GeS2 (P42/nmc, no. 137), N_S defect by r²SCAN+rVV10 with HSE06 band edges → number of unpaired electrons in the +1 charge state 0.00, number of unpaired electrons in the 0 charge state 1, number of unpaired electrons in the -1 charge state 0.00
Sr6CaHf(BO3)6 (R-3, no. 148), Al_Hf defect by r²SCAN with HSE06 band edges (remark: further charges may be stable) → number of unpaired electrons in the 0 charge state 1, number of unpaired electrons in the -1 charge state 0.00
Sb2S3 (P-1, no. 2), Al_Sb defect, site 2i at 0.42 0.7 0.66 by r²SCAN+rVV10 with HSE06 band edges (remark: further charges may be stable) → transition level ε(0/−) measured from the VBM 1.49 eV, transition level ε(0/−) measured down from the CBM 0.95 eV, transition level ε(−/2−) measured from the VBM 2.23 eV, transition level ε(−/2−) measured down from the CBM 0.21 eV
C8H9CoNO6 (P-1, no. 2), (100) face, H (out of CH) termination above O, H, H, O, H, HN, O, CoH, C (out of CH) and HO by r²SCAN+rVV10 → sphere-integrated magnetic moment of the topmost cobalt atoms 2.54 Bohr magnetons